Computed values

amorphous InGaZnO4 of low density (5.53 g/cm³), mean spectrum of 8 random O atoms, defect-free, quenched sample 1, 1 eV broadening, energy scale calibrated to ZnO's measured peak; r²SCAN with a full core hole (remark: such values missed their lab check; a learned potential made the glass); oxygen K-edge XAS onset (0.25 Mb cross-section threshold) 531.72 eV; O K-edge XAS centroid (528–548 eV) 538.41 eV; energy of the absorption maximum in the single-peaked O K-edge spectrum 534.1 eV
amorphous In-Ga-Zn oxide (In:Ga:Zn = 1:1:2), O atom (of a hydroxyl; neighbours Ga at 1.88 Å (which has 4 O), Zn at 2.04 Å (4 O); H at 0.981 Å; 0.98 Å from the defect) at interstitial H (charge +1; as a hydroxyl; nearest metals Ga at 2.3 Å, Zn at 2.4 Å, Ga at 2.7 Å, Zn at 2.9 Å and Ga at 3.6 Å), 1 eV broadening, energy scale calibrated to ZnO's measured peak; r²SCAN with half a core hole (remark: such values missed their lab check; a learned potential made the glass); oxygen K-edge XAS onset (0.25 Mb cross-section threshold) 534.08 eV; O K-edge XAS centroid (528–548 eV) 540.09 eV; energy of the 1st of 2 peaks in the oxygen K-edge X-ray absorption spectrum 539.9 eV; O K-edge absorption peak energy (2nd of 2 peaks) 546.9 eV
amorphous indium gallium zinc oxide with an atomic ratio of In:Ga:Zn = 10:1:1, O atom (neighbours Zn at 1.94 Å (which has 4 O), Ga at 1.99 Å (5 O), In at 2.19 Å (6 O), In at 2.37 Å (6 O); 1.52 Å from the defect) at an O vacancy (charge +2; the missing O was bonded to 3 In and 1 Zn; nearest metals Zn at 2.1 Å, In at 2.2 Å, In at 2.3 Å, In at 2.3 Å and Ga at 3.4 Å), spectrum broadened by 1 eV, photon energies calibrated using the experimental ZnO peak; r²SCAN with half a core hole (remark: such values missed their lab check; a learned potential made the glass); oxygen K-edge XAS onset (0.25 Mb cross-section threshold) 532.00 eV; O K-edge XAS centroid (528–548 eV) 538.65 eV; energy of the 1st of 2 peaks in the oxygen K-edge X-ray absorption spectrum 534.4 eV; O K-edge absorption peak energy (2nd of 2 peaks) 539.6 eV
amorphous indium gallium zinc oxide with an atomic ratio of In:Ga:Zn = 4:1:1, O atom (neighbours Ga at 1.81 Å (which has 4 O), Ga at 1.87 Å (4 O), Zn at 1.95 Å (4 O)), undefected host, quenched structure no. 2, broadening width 1 eV, energies corrected to reproduce the experimental peak in ZnO; LAK with a full core hole on r²SCAN geometries (remark: such values missed their lab check; a learned potential made the glass); oxygen K-edge XAS onset (0.25 Mb cross-section threshold) 532.65 eV; O K-edge XAS centroid (528–548 eV) 538.65 eV; energy of the absorption maximum in the single-peaked O K-edge spectrum 536.4 eV
amorphous In-Ga-Zn oxide (In:Ga:Zn = 5:1:6), O atom (of a hydroxyl; neighbours Zn at 2.10 Å (which has 4 O), In at 2.25 Å (6 O), In at 2.32 Å (6 O); H at 0.973 Å; 0.97 Å from the defect) at interstitial H (charge +1; as a hydroxyl; nearest metals Zn at 2.3 Å, Zn at 2.5 Å, In at 2.5 Å, In at 2.7 Å and In at 2.9 Å), 1 eV broadening, energy scale calibrated to ZnO's measured peak; LAK with a full core hole on r²SCAN geometries (remark: such values missed their lab check; a learned potential made the glass); oxygen K-edge XAS onset (0.25 Mb cross-section threshold) 533.49 eV; O K-edge XAS centroid (528–548 eV) 538.77 eV; energy of the 1st of 2 peaks in the oxygen K-edge X-ray absorption spectrum 535.5 eV; O K-edge absorption peak energy (2nd of 2 peaks) 538.5 eV
amorphous indium gallium zinc oxide with an atomic ratio of In:Ga:Zn = 1:3:2, O atom (neighbours Ga at 1.82 Å (which has 4 O), Ga at 1.87 Å (5 O), Zn at 2.01 Å (5 O); 3.31 Å from the defect) at an O vacancy (charge +2; the missing O was bonded to 1 In, 1 Ga and 1 Zn; nearest metals In at 2.4 Å, Zn at 2.4 Å, Ga at 3.2 Å, Ga at 3.3 Å and In at 3.4 Å), spectrum broadened by 1 eV, photon energies calibrated using the experimental ZnO peak; r²SCAN with a full core hole (remark: such values missed their lab check; a learned potential made the glass; includes a lasting rearrangement of the glass); oxygen K-edge XAS onset (0.25 Mb cross-section threshold) 532.26 eV; O K-edge XAS centroid (528–548 eV) 538.88 eV; energy of the 1st of 3 peaks in the oxygen K-edge X-ray absorption spectrum 534.1 eV; O K-edge absorption peak energy (2nd of 3 peaks) 537.1 eV; E_peak (O K-edge absorption, peak 3 of 3) 540.2 eV
amorphous indium gallium zinc oxide with an atomic ratio of In:Ga:Zn = 4:2:3, O atom (neighbours Ga at 1.83 Å (which has 4 O), In at 2.11 Å (5 O), In at 2.14 Å (5 O)), undefected host, quenched structure no. 2, broadening width 1 eV, energies corrected to reproduce the experimental peak in ZnO; r²SCAN with a full core hole (remark: such values missed their lab check; a learned potential made the glass); oxygen K-edge XAS onset (0.25 Mb cross-section threshold) 531.67 eV; O K-edge XAS centroid (528–548 eV) 538.07 eV; energy of the 1st of 2 peaks in the oxygen K-edge X-ray absorption spectrum 534.5 eV; O K-edge absorption peak energy (2nd of 2 peaks) 538.6 eV
amorphous indium gallium zinc oxide with an atomic ratio of In:Ga:Zn = 2:1:1, O atom (neighbours Ga at 1.80 Å (which has 4 O), Zn at 1.88 Å (4 O), In at 2.17 Å (6 O)), undefected host, quenched structure no. 3, broadening width 1 eV, energies corrected to reproduce the experimental peak in ZnO; LAK with a full core hole on r²SCAN geometries (remark: such values missed their lab check; a learned potential made the glass); oxygen K-edge XAS onset (0.25 Mb cross-section threshold) 531.76 eV; O K-edge XAS centroid (528–548 eV) 538.79 eV; energy of the 1st of 3 peaks in the oxygen K-edge X-ray absorption spectrum 533.2 eV; O K-edge absorption peak energy (2nd of 3 peaks) 535.7 eV; E_peak (O K-edge absorption, peak 3 of 3) 537.4 eV
amorphous indium gallium oxide with an atomic In:Ga ratio of 1:1, O atom (neighbours Ga at 1.88 Å (which has 5 O), In at 2.05 Å (6 O), In at 2.32 Å (7 O)), undefected host, quenched structure no. 1, broadening width 1 eV, energies corrected to reproduce the experimental peak in ZnO; r²SCAN with a full core hole (remark: such values missed their lab check; a learned potential made the glass); oxygen K-edge XAS onset (0.25 Mb cross-section threshold) 531.29 eV; O K-edge XAS centroid (528–548 eV) 538.38 eV; energy of the 1st of 2 peaks in the oxygen K-edge X-ray absorption spectrum 533.2 eV; O K-edge absorption peak energy (2nd of 2 peaks) 538.5 eV
amorphous indium gallium zinc oxide with an atomic ratio of In:Ga:Zn = 5:1:3, O atom (neighbours Ga at 1.84 Å (which has 4 O), Zn at 2.00 Å (4 O), In at 2.20 Å (6 O), In at 2.44 Å (6 O)), undefected host, quenched structure no. 2, broadening width 1 eV, energies corrected to reproduce the experimental peak in ZnO; r²SCAN with a full core hole (remark: such values missed their lab check; a learned potential made the glass); oxygen K-edge XAS onset (0.25 Mb cross-section threshold) 532.14 eV; O K-edge XAS centroid (528–548 eV) 538.37 eV; energy of the 1st of 3 peaks in the oxygen K-edge X-ray absorption spectrum 533.7 eV; O K-edge absorption peak energy (2nd of 3 peaks) 537.4 eV; E_peak (O K-edge absorption, peak 3 of 3) 547.1 eV
amorphous indium gallium oxide with an atomic In:Ga ratio of 3:1, O atom (neighbours In at 2.12 Å (which has 5 O), In at 2.14 Å (5 O), In at 2.16 Å (6 O), In at 2.34 Å (7 O)), undefected host, quenched structure no. 1, broadening width 1 eV, energies corrected to reproduce the experimental peak in ZnO; LAK with a full core hole on r²SCAN geometries (remark: such values missed their lab check; a learned potential made the glass); oxygen K-edge XAS onset (0.25 Mb cross-section threshold) 531.51 eV; O K-edge XAS centroid (528–548 eV) 538.44 eV; energy of the 1st of 4 peaks in the oxygen K-edge X-ray absorption spectrum 533.6 eV; O K-edge absorption peak energy (2nd of 4 peaks) 536.7 eV; E_peak (O K-edge absorption, peak 3 of 4) 539.3 eV; position of the 4th of 4 absorption peaks at the O K edge 547.2 eV
amorphous indium gallium zinc oxide with an atomic ratio of In:Ga:Zn = 2:2:1, O atom (of a hydroxyl; neighbours Ga at 1.99 Å (which has 4 O), In at 2.24 Å (6 O), In at 2.25 Å (6 O); H at 0.988 Å; 0.99 Å from the defect) at interstitial H (charge +1; as a hydroxyl; nearest metals In at 2.6 Å, Ga at 2.6 Å, In at 2.7 Å, Ga at 2.7 Å and Ga at 3.0 Å), spectrum broadened by 1 eV, photon energies calibrated using the experimental ZnO peak; r²SCAN with half a core hole (remark: such values missed their lab check; a learned potential made the glass); oxygen K-edge XAS onset (0.25 Mb cross-section threshold) 534.12 eV; O K-edge XAS centroid (528–548 eV) 540.17 eV; energy of the 1st of 3 peaks in the oxygen K-edge X-ray absorption spectrum 535.7 eV; O K-edge absorption peak energy (2nd of 3 peaks) 539.8 eV; E_peak (O K-edge absorption, peak 3 of 3) 541.2 eV
amorphous indium gallium zinc oxide with an atomic ratio of In:Ga:Zn = 1:1:4, O atom (neighbours Ga at 1.79 Å (which has 4 O), Zn at 1.93 Å (4 O), Zn at 1.94 Å (4 O); 3.59 Å from the defect) at an O vacancy (charge +2; the missing O was bonded to 1 In, 1 Ga and 2 Zn; nearest metals Ga at 2.0 Å, Zn at 2.1 Å, Zn at 2.6 Å, In at 2.7 Å and Zn at 3.2 Å), spectrum broadened by 1 eV, photon energies calibrated using the experimental ZnO peak; r²SCAN with a full core hole (remark: such values missed their lab check; a learned potential made the glass; includes a lasting rearrangement of the glass); oxygen K-edge XAS onset (0.25 Mb cross-section threshold) 532.08 eV; O K-edge XAS centroid (528–548 eV) 538.69 eV; energy of the 1st of 3 peaks in the oxygen K-edge X-ray absorption spectrum 533.6 eV; O K-edge absorption peak energy (2nd of 3 peaks) 537.6 eV; E_peak (O K-edge absorption, peak 3 of 3) 542.9 eV
am-In2O3, O atom (neighbours In at 2.05 Å (which has 6 O), In at 2.07 Å (5 O), In at 2.11 Å (6 O)), undefected host, quenched structure no. 1, broadening width 1 eV, energies corrected to reproduce the experimental peak in ZnO; r²SCAN with half a core hole (remark: such values missed their lab check; a learned potential made the glass); oxygen K-edge XAS onset (0.25 Mb cross-section threshold) 531.47 eV; O K-edge XAS centroid (528–548 eV) 538.36 eV; energy of the 1st of 3 peaks in the oxygen K-edge X-ray absorption spectrum 533.4 eV; O K-edge absorption peak energy (2nd of 3 peaks) 538.2 eV; E_peak (O K-edge absorption, peak 3 of 3) 545.8 eV
am-Ga2O3, O atom (neighbours Ga at 1.85 Å (which has 4 O), Ga at 1.89 Å (4 O), Ga at 2.05 Å (5 O); 3.57 Å from the defect) at an O vacancy (charge 0; the missing O was bonded to 2 Ga; nearest metals Ga at 1.3 Å, Ga at 1.6 Å, Ga at 3.0 Å, Ga at 3.5 Å and Ga at 3.7 Å), spectrum broadened by 1 eV, photon energies calibrated using the experimental ZnO peak; LAK with a full core hole on r²SCAN geometries (remark: such values missed their lab check; a learned potential made the glass; includes a lasting rearrangement of the glass); oxygen K-edge XAS onset (0.25 Mb cross-section threshold) 532.57 eV; O K-edge XAS centroid (528–548 eV) 538.61 eV; energy of the 1st of 4 peaks in the oxygen K-edge X-ray absorption spectrum 534.5 eV; O K-edge absorption peak energy (2nd of 4 peaks) 536.6 eV; E_peak (O K-edge absorption, peak 3 of 4) 538.3 eV; position of the 4th of 4 absorption peaks at the O K edge 543.8 eV